DFT results

Crystal	System	Theory	Remark	Result
bare Ru(0001)	band of the symmetric Ru-F stretch of F bonded to three Ru (3 modes per cell) at the reacting site after the step WF4* → WF3* + F* (earlier: WF6 dissociates at its bond to F, then the fragment gives F to the face), 1.0 nm² cell	r2SCAN+rVV10	the product may have lower forms	bond length averaged over the stretching bonds 2.239 Å; Cartesian spring constant between the bonded atoms along the internuclear axis 2.4 eV/Å²
adsorbate-free Mo(110)	band of the N-N stretch of NH2 bonded to Mo and N (mixed with the skeletal bend at Mo bonded to 10 Mo and N; one mode per cell) at the reacting site after the step N2H4 → NHNH2* + H* (N2H4 dissociates at a bond to H), slab model with a cell area of 1.1 nm²	rev-vdW-DF2	the product may have lower forms	bond length averaged over the stretching bonds 1.458 Å
InGaZnO4 (amorphous, surface OH: 6.9 nm⁻²)	band of the Ga-O stretch of OH bonded to Ga (the higher in wavenumber of 2 such; one mode per cell) at the reacting site before the step O-H* + Si(OEt)4 → O-Si(OEt)3* + EtOH, slab model with a cell area of 1.2 nm²	rev-vdW-DF2	one small patch, and a learned potential made the glass	bond length averaged over the stretching bonds 1.807 Å
Si0.5Ge0.5(100)-(2×1):H (one H bonded to each dimer atom)	band of the symmetric C-H stretch of CH3 bonded to N (2 modes per cell) at the reacting site after the step Si-H* + Hf(NEtMe)4 → Si-Hf(NEtMe)3* + HNEtMe, slab model with a cell area of 1.2 nm²	r2SCAN+rVV10	one random arrangement of the alloy; the product may have lower forms	bond length averaged over the stretching bonds 1.103 Å; Cartesian spring constant between the bonded atoms along the internuclear axis 27.2 eV/Å²